Calculated properties

Formula, Space group, Case, Theory, Result
Sc3As2S, Immm, at 10 GPa, DFT-HSE06, electronic density of states near the Fermi level (within about 0.2 eV) 0.207 states/eV per atom
Zr2Zn2GaAl, P-6m2, -, DFT-PBEsol, electronic density of states near the Fermi level (within about 0.2 eV) 0.367 states/eV per atom; VRH shear modulus G 85.72 GPa; isotropic Young's modulus in the Voigt–Reuss–Hill (VRH) scheme 207.8 GPa; c11 236.9 GPa; c12 60.14 GPa; c13 79.04 GPa
cubic NiSnP, No. 216, -, DFT (LDA), ΔE_f -0.12 eV atom⁻¹
tetragonal DyCuP2, No. 119, -, DFT-r2SCAN, ΔE_f -0.95 eV atom⁻¹
CdZn4Se4Te, R3m, at 1 GPa, r²SCANh+SOC, theoretical minimum direct band gap 0.496 eV
tetragonal MgCd5Ir4Ag2, No. 139, -, DFT-PBEsol, mean atomic volume 16.5 Å³ per atom
cubic TiTaNb2, No. 225, -, DFT (LDA), mean atomic volume 16.7 Å³ per atom
tetragonal Sr4SbTe2Cl, No. 139, ε_biax = +2.4% in the (100) plane, DFT-PBEsol, E_strained − E_unstrained 9.099 meV/atom; direction-averaged in-plane stress σ_ip (positive for tension) 1.625 GPa